Computed values

Br2 Cs1 H4 N1 (space group I4₁/amd) was studied in r2SCAN shifted to the HSE06 gap, where its long-wavelength limit of the optical refractive index n∞ equals 1.60, its electronic part of the relative permittivity (εel) equals 2.57, its index of refraction at 589 nm equals 1.63, its optical anisotropy Δn in the long-wavelength limit equals 0.015, its double refraction for 589 nm light equals 0.016 and its Abbe's number equals 35.
Within r2SCAN+rVV10 shifted to the HSE06 gap, LaAcIn2Se4 (space group P2/m) is found to have a long-wavelength limit of the optical refractive index n∞ of 2.77, an electronic part of the relative permittivity (εel) of 7.65, an index of refraction at 589 nm of 3.12, an optical anisotropy Δn in the long-wavelength limit of 0.045, a double refraction for 589 nm light of 0.128 and a direct optical absorption onset E_onset at 1 μm⁻¹ of 2.32 eV.
Cr1 In2 S6 Sc1 (space group R3) was studied in r2SCAN shifted to the HSE06 gap, where its long-wavelength limit of the optical refractive index n∞ equals 2.81, its electronic part of the relative permittivity (εel) equals 7.91, its index of refraction at 589 nm equals 3.16, its optical anisotropy Δn in the long-wavelength limit equals 0.010, its double refraction for 589 nm light equals 0.030 and its direct optical absorption onset E_onset at 1 μm⁻¹ equals 2.48 eV.
Within r2SCAN shifted to the HSE06 gap, Ba1 O4 Ru1 (space group P2₁/c) is found to have a long-wavelength limit of the optical refractive index n∞ of 2.05, an electronic part of the relative permittivity (εel) of 4.21, an index of refraction at 589 nm of 2.17, an optical anisotropy Δn in the long-wavelength limit of 0.128, a double refraction for 589 nm light of 0.180 and a direct optical absorption onset E_onset at 1 μm⁻¹ of 2.53 eV.
Within r2SCAN shifted to the HSE06 gap, kiddcreekite (Cu₆SnWS₈) is found to have a long-wavelength limit of the optical refractive index n∞ of 2.72, an electronic part of the relative permittivity (εel) of 7.38, an index of refraction at 589 nm of 3.04, a direct optical absorption onset E_onset at 1 μm⁻¹ of 1.62 eV, a calculated onset–gap separation (E_onset − E_gap) of 0.01 eV and a direct optical absorption onset E_onset at 10 μm⁻¹ of 2.48 eV.
Within r2SCAN shifted to the HSE06 gap, Ba3ZnON2 (space group P4/mmm) is found to have a long-wavelength limit of the optical refractive index n∞ of 2.37, an electronic part of the relative permittivity (εel) of 5.62, an index of refraction at 589 nm of 2.40, an optical anisotropy Δn in the long-wavelength limit of 0.536, a double refraction for 589 nm light of 0.339 and a direct optical absorption onset E_onset at 1 μm⁻¹ of 1.31 eV.
As6 La2 Sr3 U1 (space group C2/m) was studied in r2SCAN+rVV10 shifted to the HSE06 gap, where its long-wavelength limit of the optical refractive index n∞ equals 3.35, its electronic part of the relative permittivity (εel) equals 11.2, its index of refraction at 589 nm equals 3.99, its optical anisotropy Δn in the long-wavelength limit equals 0.229, its double refraction for 589 nm light equals 1.089 and its direct optical absorption onset E_onset at 1 μm⁻¹ equals 1.25 eV.
Within r2SCAN shifted to the HSE06 gap with spin–orbit coupling, Cd1 N8 Na4 U3 (space group R3̄m) is found to have a long-wavelength limit of the optical refractive index n∞ of 2.57, an electronic part of the relative permittivity (εel) of 6.62, an index of refraction at 589 nm of 2.90, an optical anisotropy Δn in the long-wavelength limit of 0.555, a double refraction for 589 nm light of 0.821 and a direct optical absorption onset E_onset at 1 μm⁻¹ of 2.17 eV.